compound	space group	case	method	remark	result
BiPtSe	P2_13	r²SCAN geometry	LAK + Boltzmann transport with a constant mean free path	not checked against measurements	three-axis average of the transverse orbital MR at a field-mean free path product of 100 T nm 1.4 %; three-axis average of the transverse orbital MR at a field-mean free path product of 1000 T nm 50 %; longitudinal orbital MR ratio [ρ(B) − ρ(0)]/ρ(0) at Bℓ = 100 T nm, three-axis mean 0.75 %; longitudinal orbital MR ratio [ρ(B) − ρ(0)]/ρ(0) at Bℓ = 1000 T nm, three-axis mean 26 %
a free-standing (011) film of 8 cation layers cut from polar orthorhombic (Pca21) Hf0.5Zr0.5O2	-	polar axis c, Hf and Zr in alternate planes, with 1 H2O taken up on each face and 1 × (H⁺ taken off on the positive face and H⁺ added on the negative face) per 37 Å² cell	r2SCAN+rVV10	not checked against measurements	layer-resolved ECoN, cation layer 7 from the positive (P+) polar surface 6.7; layer-resolved ECoN, cation layer 8 from the positive (P+) polar surface 5.8
non-crystalline In–Ga–Zn oxide with [In]:[Ga]:[Zn] = 1:3:6	-	O atom (neighbours Ga at 1.85 Å (which has 4 O), Zn at 2.01 Å (4 O), Zn at 2.04 Å (3 O), Zn at 2.29 Å (4 O); 3.11 Å from the defect) at an O vacancy (charge 0; the missing O was bonded to 1 In and 2 Zn; nearest metals Zn at 1.6 Å, Zn at 1.7 Å, In at 1.9 Å, Zn at 3.0 Å and Zn at 3.0 Å)	r2SCAN with a full core hole	such values missed their lab check; a learned potential made the glass	ΔE_onset (O K-edge XAS, relative to the same atom without the defect) -0.26 eV; shift in the center of gravity of the O K-edge absorption relative to the same atom without the defect -0.08 eV
the gas-phase dissociative ionization e⁻ + TiF2 → TiF⁺ + F + 2 e⁻	-	-	B2GP-PLYP-D3(BJ)//ωB97X-D3(BJ)	not checked against measurements	0 K thermochemical threshold energy 13.34 eV
Zn-doped Σ17(530)[001] symmetric tilt grain boundary in bcc Mo	-	substitutional at Mo site, 1.15 solute atoms/nm²	LAK + Landauer transport	the same calculation in r2SCAN missed its lab check on pure metals' clean boundaries; may not be converged	additional specific resistance due to the solute -0.046 fΩ m²; resistance-area product 0.890 fΩ m²; mean electron reflection probability 50.7 %; Landauer conductance per unit area 0.5692 ×10¹⁵ S/m²
initially bare monoclinic HfO2(-111), then modified (O replaced by 2 F: 0.8 per nm²)	-	recoil ejection of HfF from the surface, kick along the outward normal to the group HfF as a whole with ligands that it shared with its neighbours, which has 5 Hf-O, 1 Hf-F and 1 F-Hf bonds to the surface and whose Hf lies 1.23 Å below the highest atom, 1.31 nm² cell at 0 K, one trajectory after a recoil of 19.28 eV	r2SCAN molecular dynamics	may be off, as the trajectory didn't conserve energy well	potential energy gain after 13.57 fs 2.11 eV; potential energy gain after 24.88 fs 4.31 eV; potential energy gain after 39.9 fs 7.12 eV; potential energy gain after 56.87 fs 9.51 eV; potential energy gain after 79.72 fs 10.50 eV; potential energy gain after 109.13 fs 11.47 eV
cobalt–lanthanum neutral-atom pair in isolation	-	lowest state found, impact parameter b = 0, vs. E_cm	scalar-relativistic PBE0	not checked against measurements	distance of closest approach at 1000 eV 0.628 Å; distance of closest approach at 3000 eV 0.4518 Å
isolated Ir atom on unsupported graphene with a divacancy whose rim has 4 C sites occupied by O	-	-	HSE06+rVV10 on r2SCAN+rVV10 geometries	the same calculation in r2SCAN+rVV10 missed its lab check	E_TS − E_free atom for penetration through the sheet -0.42 eV; energy of the penetration transition state referenced to the adatom on the pristine sheet 0.75 eV
F-terminated Si(100)-(2×1) (one F per dimer atom)	-	recoil ejection of F from the surface, kick 25° from the outward normal at a random open azimuth to the F atom, which has 1 F-Si bond to the surface and is outermost, 1.18 nm² cell at 0 K	r2SCAN	Bader's method divides the host's own bonds unreliably	mean Bader charge on the bonded Si neighbors before the kick 0.82 e
aqueous cleavage of the Ge-F bond of [GeF5-F]²⁻ by water	-	3 further explicit waters, in pure water, dissociative path	PBE0-D3(BJ)/SMD//B3LYP-D4	this method missed its lab check; continuum solvation is poor at so high a charge	Gibbs energy of activation at 25 °C taken as the largest increase from the reactants or any preceding minimum 87.6 kJ/mol; log10 of the pseudo-first-order Eyring rate constant per bond in s⁻¹ at 25 °C in pure water -2.6
wurtzite gallium mononitride	-	Fe(Ga)–H(i) center, charge 0, spin 2, about Cs symmetry, nucleus: Fe with 1 H at 1.87 Å and 3 N at 1.93 to 1.94 Å, part of the defect and with the most spin	r2SCAN on HSE06 geometries	-	N↑ − N↓ in the atom's Voronoi cell 3.472 electrons
5-cation-layer brookite TiO2(100) slab in vacuum	-	indices defined for lattice constants 9.2, 5.4, 5.1 Å, nothing adsorbed	r2SCAN+rVV10	not checked against measurements	surface formation energy (mean of both faces) 1.39 J m⁻²; abs(E_vac(top face) − E_vac(bottom face)) 0.17 eV
amorphous In-Ga-Zn oxide (In:Ga:Zn = 1:2:1)	-	Ga atom (neighbours O at 1.79, 1.80, 1.85 and 1.89 Å; nearest metal Ga at 2.90 Å; 2.4 Å from the defect) at interstitial H (charge +1; as a hydroxyl; nearest metals Ga at 2.4 Å, In at 2.6 Å, In at 2.7 Å, In at 2.9 Å and In at 3.0 Å)	LAK on r2SCAN geometries	such values missed their lab check; a learned potential made the glass	⁷¹Ga C_Q 19.2 MHz; η (EFG) 0.35
gas-phase reaction MoOF3 → MoOF2 + F	-	-	a collision-limit estimate on PBE0-D3(BJ)	not checked against measurements	log10 of the upper limit to the high-pressure-limit rate constant (s⁻¹) at 200 °C -32.3; log10 of the upper limit to the high-pressure-limit rate constant (s⁻¹) at 300 °C -23.8; log10 of the upper limit to the high-pressure-limit rate constant (s⁻¹) at 400 °C -17.7
an isolated pair of neutral Ta atoms	-	lowest electronic state found, head-on collision, by centre-of-mass energy	scalar-relativistic r2SCAN	not checked against measurements; lacks spin-orbit coupling, which matters here	distance of closest approach at 1 eV 1.743 Å; distance of closest approach at 3 eV 1.689 Å; distance of closest approach at 10 eV 1.569 Å; distance of closest approach at 30 eV 1.402 Å; distance of closest approach at 100 eV 1.180 Å
dissociation of adsorbed CHC(C)OH into adsorbed CHC(C)O and H on Cu(111)	-	-	optB88-vdW//rev-vdW-DF2	not checked against measurements	reaction energy with each species adsorbed separately 0.75 eV
amorphous ternary oxide containing indium and zinc in a mole ratio of 1 to 1	-	O atom (bonded to 1 In and 3 Zn at 2.00 to 2.08 Å), quenched, defect-free, sample ID 4	r2SCAN	such values missed their lab check; a learned potential made the glass	C_Q(¹⁷O) 3.49 MHz; η (EFG) 0.39
alpha-aluminum(III) oxide	R-3c	Mg(Al) center, charge +1, spin 1, about C1 symmetry, nucleus: O with 3 Al at 1.87 to 2.05 Å and 1 Mg at 2.36 Å, with the most spin	r2SCAN on HSE06 geometries	-	quadrupolar coupling constant χ of oxygen-17 -9.84 MHz; N↑ − N↓ in the atom's Voronoi cell 0.606 electrons
one He atom on free-standing pristine monolayer InSe	-	in its well within the opening	r2SCAN+rVV10	-	calculated Γ-point band gap (64-atom sheet supercell) 2.02 eV
amorphous InGaZnO4 cooled from the melt at 270 K/ps	-	O atom (bonded to 1 In, 1 Ga and 2 Zn; to 1 In, 1 Ga and 1 Zn without the defect; 3.53 Å from the defect) at interstitial H (charge -1; as a hydroxyl; nearest metals Zn at 2.5 Å, Ga at 2.8 Å, In at 2.9 Å, Zn at 3.0 Å and Ga at 3.1 Å)	r2SCAN	such values missed their lab check; a learned potential made the glass; metals trap two of the electrons, and in HSE06 such forms are almost never as stable as charge +1; includes a lasting rearrangement of the glass	C_Q(¹⁷O) 3.31 MHz; η (EFG) 0.39
amorphous-phase Ga2O3	-	O atom (bonded to 3 Ga; to 4 Ga without the defect; 2.63 Å from the defect) at an O vacancy (charge +2; the missing O was bonded to 3 Ga; nearest metals Ga at 2.1 Å, Ga at 2.4 Å, Ga at 3.0 Å, Ga at 3.2 Å and Ga at 3.5 Å)	HSE06 on r2SCAN geometries	such values missed their lab check; a learned potential made the glass; the structure isn't a minimum in HSE06; includes a lasting rearrangement of the glass	C_Q(¹⁷O) 6.47 MHz
restructured a-Si3N4 with NH2 and NH	-	one impact of a neutral 15 eV Ar atom, incident along the normal, aimed at a point 0.1 Å from the middle of the widest gap between the top atoms, on a line that passes 1.87 Å from H 2.1 Å below the top and 0.54 Å from N 3.1 Å below the top, slab at 0 K	RPBE molecular dynamics	not checked against measurements; one trajectory, not a mean; a learned potential made the glass	number of the slab's bonds left broken (between the atoms that remain, after relaxing) 0.00
zincblende ZnS(110) surface with one H2S adsorbed per surface Zn atom and 1/3 of the molecules dissociated to SH + H	-	band of the S-H stretch of SH2 bonded to Zn (the 2nd highest in wavenumber of 6 such; 3 modes per cell), A_cell = 1.2 nm²	rev-vdW-DF2	-	intensity-weighted ⟨ν̃_harm⟩ 2329 cm^-1
the gas-phase dissociation AlFI⁻ → AlF + I⁻	-	-	ωB97M-V//ωB97X-D3(BJ)	not checked against measurements	fragmentation energy at 0 K 0.81 eV
CH(Si)CHCHCHCH ring adsorbed on the silicon-terminated (210) face of HfSi (axes ordered b < c < a)	-	-	rev-vdW-DF2	this method missed its lab check	formation energy (gas-phase references: SiH4, CH4, H2) 5.21 eV
hydrogenated silicon nitride glass (SiN:H, H atomic fraction 20%) represented by Si44N62H26	-	reaction Si-N + H2 → Si-H + H-N of one molecule with one Si-N bond, one typical bond, r = 1.8 Å, θ(Si–N–Si) = 113°/140° to it, nearest neighbors of attacked Si: 4 N, of leaving N: 3 Si	rev-vdW-DF2 on r2SCAN+rVV10 geometries	barely checked against measurements; the glass is a bond-switching model; probably about 0.2 eV too low, to judge by coupled cluster on molecules	transition-state energy relative to the gas-phase molecule and pristine glass 2.53 eV; barrier to reaction from the molecule's energetically most favourable state beside the bond 2.43 eV
hafnium(III) nitride	Fm-3m	Pt interstitial migration	r2SCAN	-	q_Bader(Pt) at the transition state -0.38 e; Pt magnetic moment at the saddle point 0.0 μB; transition-state relaxation volume 29.7 Å3; shortest Pt-N interatomic distance at the saddle point 2.13 Å; shortest Pt-Hf interatomic distance at the saddle point 2.32 Å
gas-phase reaction Zr(NMe2)4(NCMe) → Zr(NMe2)4 + MeCN	-	NCMe: acetonitrile	PBE0-D3(BJ)	-	interatomic distance from zirconium to the nitrogen atom of the leaving ligand in the reactant 2.524 Å; summed Wiberg-Mayer bond order to the departing ligand 0.22; relaxed stretching force constant of the bond being broken 38 N/m; total Bader charge of the departing ligand in the reactant complex 0.01 e; electronic dissociation energy to unrelaxed fragments 54 kJ/mol
tetragonal (P42/nmc) ZrO2 with La on 12.5% of the cation sites and compensating vacancies on 3.12% of the O sites, with the dopants clustered on neighbouring sites	-	fully relaxed Zr28La4O62 supercell	HSE06 on r2SCAN+rVV10 geometries	not checked against measurements; the polar phase is strongly distorted; the tetragonal cell is distorted, and is tetragonal only on average	HOMO energy relative to the polar Pca2_1 phase, anion-aligned 0.07 eV; anion-aligned conduction band edge, with the polar Pca21 phase's conduction band edge as zero 0.31 eV
gaseous Ti(NEtMe)	-	name: (ethylmethylamido)titanium	ωB97M-V without VV10//ωB97X-D3(BJ)	not checked against measurements; a ground state's spin is unsure	orientationally averaged static electronic polarizability 21.6 Å3
α-cristobalite SiO2 (101) with silanol number α_OH = 4.9 nm⁻² (single silanols)	-	Sn atom (in C4H14N3Sn; bonded to 3 N, and to O of the surface) of the adsorbed product of the step O-Sn(NMe2)3* + NH3 → O-Sn(NH2)(NMe2)2* + HNMe2 (earlier: Sn(NMe2)4 binds at O-H and loses NMe2 as HNMe2), at a coverage of 0.61/nm²	HSE06 ΔSCF on r2SCAN+rVV10 geometries	not checked against measurements; the product may have lower forms	core-level Sn 3d5/2 binding-energy shift (relative to Sn bonded to 4 N in gaseous Sn(NMe2)4) 1.25 eV
a single Co adatom on bare β-Mo2N(001)	-	-	RPBE	the same calculation in r2SCAN+rVV10 missed its lab check on barriers	hopping barrier along the easiest diffusion direction 0.794 eV